DFT results

Pca21-phase Hf0.5Zr0.5O2 doped with 6.25% Al and 3.12% Ce (cation-site basis) and containing 1.56% compensating O vacancies (O-site basis), cell and ions relaxed to zero stress, single Zr15Hf14Al2CeO63 SQS cell
functional: HSE
remark: not checked against measurements
mean optical permittivity: 4.51

amorphous InGaZnO4 with a low mass density of 5.24 g cm⁻³, Zn atom (with a share of the trapped electrons; neighbours O at 1.93 and 1.96 Å; nearest metal In at 2.60 Å; 1.67 Å from the defect) at an O vacancy (charge 0; the missing O was bonded to 1 In, 1 Ga and 1 Zn; nearest metals Zn at 1.7 Å, In at 1.7 Å, Ga at 2.8 Å, In at 3.1 Å and Ga at 3.3 Å)
functional: r²SCAN
remark: not checked against measurements; a learned potential made the glass; with the core hole its sign may differ
initial-state Zn 1s binding-energy shift (relative to its element's mean in the defect-free film): 0.75 eV
initial-state Zn 1s binding-energy shift (relative to the same atom without the defect): 0.98 eV